DFT results

optB88-vdW run on Mo6PtGa (Pm-3), neutral Ga-on-Mo antisite, 32-atom cell, from the pure elements (remark: doubtful: it includes the strain energy of another functional's geometry) finished: formation energy = 0.79 eV
r²SCAN-L run on Cd1 Hg1 Te4 Zn2 (Amm2), neutral copper interstitial defect, 32-atom supercell, referenced to the pure elements (remark: doubtful: it includes the strain energy of another functional's geometry) finished: formation energy = 1.93 eV
r²SCAN run on Ir3 La2 Si4 Ti1 (P-4m2), neutral vacant silicon site (site 3 of 3), 30-atom supercell, referenced to the pure elements finished: formation energy = 2.64 eV
GGA-PBEsol run on Ca2 Hf1 N4 Ta1 (P2/m), neutral vacant calcium site (site 2 of 2), 32-atom supercell, referenced to the pure elements finished: formation energy = 2.72 eV
r²SCAN+SOC run on Sc1 Zn2 Zr1 (Fm-3m), neutral vacant scandium site, 32-atom supercell, referenced to the pure elements finished: formation energy = 2.55 eV
r²SCAN run on Ba1 Cu2 Pt3 (P6/mmm), neutral vacant copper site, 36-atom supercell, referenced to the pure elements finished: formation energy = 0.89 eV
r²SCAN+D3(BJ)-ATM run on bismuth orthovanadate (Pnna), neutral vacant oxygen site (3-fold site), 48-atom supercell, referenced to the pure elements finished: formation energy = 3.81 eV
r²SCAN+D4 run on Ag3 Au7 (P-1), neutral vacant gold site (site 2 of 4), silver-rich, 30 atoms/cell (remark: doubtful: it includes the strain energy of another functional's geometry) finished: formation energy = 0.84 eV
GGA-PBEsol run on Cd4OF6 (P42/nmc), neutral Cd interstitial, 44-atom cell, from the pure elements finished: formation energy = 1.72 eV
optB86b-vdW run on B1 C1 Rh1 Y1 (P4/nmm), neutral vacant rhodium site, 32-atom supercell, referenced to the pure elements (remark: doubtful: it includes the strain energy of another functional's geometry) finished: formation energy = 1.15 eV
LDA run on Ba2TiTaO6 (Fm-3m), neutral Ba vacancy, 40-atom cell, from the pure elements (remark: doubtful: it includes the strain energy of another functional's geometry) finished: formation energy = 4.38 eV
HSE06 run on Ca1 Na2 O4 Zn2 (C2/m), neutral zinc self-interstitial, 27-atom supercell, referenced to the pure elements (remark: doubtful: it includes the strain energy of another functional's geometry) finished: formation energy = 2.12 eV
r²SCAN run on I6 In1 Sr2 Tl1 (R3), neutral iodine self-interstitial, 30-atom supercell, referenced to the pure elements finished: formation energy = -0.04 eV
r²SCAN+rVV10 run on As3 Ga2 In2 P1 (Pm), neutral vacant indium site (next to 3 As and 1 P), 32-atom supercell, referenced to the pure elements (remark: doubtful: it includes the strain energy of another functional's geometry) finished: formation energy = 3.84 eV
GGA-PBEsol run on VB3 (C2/m), neutral B vacancy (3-fold site), 24-atom cell, V-rich finished: formation energy = 1.83 eV
r²SCAN run on C1 O1 Zr4 (P2/m), neutral carbon self-interstitial, 24-atom supercell, referenced to the pure elements finished: formation energy = -2.12 eV
r²SCAN run on Bi1 C2 Zn1 Zr4 (P-6m2), neutral vacant carbon site, 32-atom supercell, referenced to the pure elements finished: formation energy = 2.98 eV
r²SCAN+SOC run on N5 Ta1 W4 (P-6m2), neutral vacant tantalum site, 40-atom supercell, referenced to the pure elements (remark: doubtful: it includes the strain energy of another functional's geometry) finished: formation energy = 0.30 eV
r²SCAN run on Au2 K2 Te4 Th1 (C2/m), neutral gold-on-thorium antisite, 36-atom supercell, referenced to the pure elements (remark: doubtful: it includes the strain energy of another functional's geometry) finished: formation energy = 6.06 eV
PET-OMat-S (machine-learned potential) run on Sc3 Se1 (P1), neutral carbon interstitial defect, scandium-rich, 32 atoms/cell finished: formation energy = -0.37 eV
PET-OMat-S (machine-learned potential) run on Al1 Ga7 N6 P2 (Pm), neutral vacant phosphorus site (next to 4 Ga), 32-atom supercell, referenced to the pure elements finished: formation energy = 0.83 eV
MACE-MPA-0 (machine-learned potential) run on Sr2CoPtN (P4/mmm), neutral Sr-on-Pt antisite, 30-atom cell, from the pure elements finished: formation energy = 2.29 eV
SevenNet-0 (machine-learned potential) run on Fe1 Ni6 Rh1 (P4/mmm), neutral rhodium-on-iron antisite, 32-atom supercell, referenced to the pure elements finished: formation energy = 0.52 eV
PET-OMat-S (machine-learned potential) run on Mg4NiCu2 (R-3m), neutral Cu interstitial, 28-atom cell, from the pure elements finished: formation energy = -0.27 eV